Calculated properties

When CF₄ adsorbate on monoclinic HfO₂(001) bearing 7.6 bridging F per nm² from fluorination (not dissociated, surface concentration 0.95E14 cm-2) is calculated with r2SCAN+rVV10 (remark: one of several forms of this termination; the surface is metastable, as it has a lower form), the total Bader charge summed over the adsorbate atoms, net of nuclear charge is 0.00 e and the vacuum level shift upon adsorption is -0.35 eV. We ran r2SCAN+rVV10 on SF6 adsorbed on Si0.5Ge0.5(100)-(2×1), with one Cl on each dimer atom (coverage 0.82 per nm², intact) (remark: one random arrangement of the alloy) and found that its total Bader charge summed over the adsorbate atoms, net of nuclear charge is -0.02 e and its vacuum level shift upon adsorption is -0.01 eV. When the MoH adsorbate on Mo(110) is calculated with rev-vdW-DF2, the q_Bader(ads) is -0.35 e, the ΔΦ (after minus before adsorption) at one adsorbate per 1.12 nm² is -0.38 eV and the highest adsorbate normal-mode frequency (harmonic approximation) is 1178 1/cm. When the CH₂NC adsorbate on Ru(0001) is calculated with rev-vdW-DF2, the q_Bader(ads) is -0.49 e, the ΔΦ (after minus before adsorption) at one adsorbate per 1.02 nm² is -0.77 eV and the highest adsorbate normal-mode frequency (harmonic approximation) is 3138 1/cm. We ran r2SCAN+rVV10 on benzotriazole adsorbed on TiN(111), with a full layer of O in the places of the next N (not dissociated, surface concentration 1.08E14 cm-2) (remark: an idealized termination; a bond of the surface opens) and found that its total Bader charge summed over the adsorbate atoms, net of nuclear charge is 0.05 e and its Φ(with adsorbate) − Φ(without adsorbate) is -1.91 eV. We ran rev-vdW-DF2 on Ti(cyclo[CCHCHCHCH])Cl3 adsorbed on Si/Ti-terminated Ti5Si3(0001) (remark: a bond is so stretched that an adsorbate may be little more than its pieces; the program warned about an electronic state) and found that its q_Bader(ads) is -1.96 e, its ΔΦ (after minus before adsorption) at one adsorbate per 1.44 nm² is -0.06 eV and its highest adsorbate normal-mode frequency (harmonic approximation) is 3144 1/cm. When atomic I adsorbed on Si-terminated C54-TiSi2(111) precovered with 8.8 Br per nm² (surface cell area 1.36 nm²) is calculated with rev-vdW-DF2 (remark: the surface itself rearranges; the layer has a lower arrangement that the search missed; the search may have missed a lower arrangement of the layer; may include a further rebuilding of the surface; the layer is metastable), the q_Bader(ads) is -0.36 e, the change in surface work function after adsorption is 0.15 eV and the highest adsorbate normal-mode frequency (harmonic approximation) is 129 1/cm. We ran r2SCAN+rVV10 on Fe(acac)3 on α-Al₂O₃(0001) bearing 15.3 nm⁻² bridging OH (not dissociated, surface concentration 0.73E14 cm-2) and found that its total Bader charge summed over the adsorbate atoms, net of nuclear charge is 0.01 e, its vacuum level shift upon adsorption is -0.52 eV and its magnitude of the net Hirshfeld spin moment on the adsorbate is 4.99 μB. When CN adsorbed on Mo/N-terminated β-Mo2N(001) is calculated with rev-vdW-DF2, the q_Bader(ads) is -1.25 e, the ΔΦ (after minus before adsorption) at one adsorbate per 1.08 nm² is 0.30 eV and the highest adsorbate normal-mode frequency (harmonic approximation) is 1359 1/cm. When Zr(NEtMe)4 adsorbed on α-quartz SiO2(0001) with 9.7 geminal silanols per nm² (not dissociated, surface concentration 0.70E14 cm-2) is calculated with r2SCAN+rVV10 (remark: at best metastable, as a reacted form is lower in r2SCAN+rVV10), the total Bader charge summed over the adsorbate atoms, net of nuclear charge is 0.03 e and the vacuum level shift upon adsorption is -0.03 eV. When AlMe2(OiPr) adsorbed on Ge(100)-(2×1), with one H on each dimer atom (not dissociated, surface concentration 0.78E14 cm-2) is calculated with r2SCAN+rVV10 (remark: at best metastable, as a reacted form is lower in r2SCAN+rVV10), the total Bader charge summed over the adsorbate atoms, net of nuclear charge is -0.01 e and the vacuum level shift upon adsorption is 0.27 eV. When bare m-WO₃(001) with adsorbed HfCl₄ (not dissociated, surface concentration 0.92E14 cm-2) is calculated with r2SCAN+rVV10, the total Bader charge summed over the adsorbate atoms, net of nuclear charge is 0.12 e and the vacuum level shift upon adsorption is 0.68 eV. We ran r2SCAN+rVV10 on B₂H₆ adsorbed on the bare a-InGaZnO₄ surface (a = amorphous) (not dissociated, surface concentration 0.86E14 cm-2) (remark: one small patch, and a learned potential made the glass; at best metastable, as a reacted form is lower in r2SCAN+rVV10) and found that its total Bader charge summed over the adsorbate atoms, net of nuclear charge is 0.05 e and its vacuum level shift upon adsorption is -0.40 eV. When CN adsorbed on Sc/Si-terminated ScSi(010) (axes c < a < b) is calculated with rev-vdW-DF2 (remark: the program warned about an electronic state), the q_Bader(ads) is -0.88 e, the ΔΦ (after minus before adsorption) at one adsorbate per 1.16 nm² is 0.57 eV and the highest adsorbate normal-mode frequency (harmonic approximation) is 1993 1/cm. When CN* on tetragonal MoSi₂(110) (Mo/Si termination) is calculated with rev-vdW-DF2, the q_Bader(ads) is -1.49 e, the ΔΦ (after minus before adsorption) at one adsorbate per 1.25 nm² is 0.19 eV and the highest adsorbate normal-mode frequency (harmonic approximation) is 1375 1/cm. When the CH₃CCHC(CH₃)O adsorbate on the Al/Sc-terminated Al₃Sc(111) facet is calculated with rev-vdW-DF2, the q_Bader(ads) is -2.14 e, the ΔΦ (after minus before adsorption) at one adsorbate per 1.16 nm² is -0.62 eV and the highest adsorbate normal-mode frequency (harmonic approximation) is 3032 1/cm.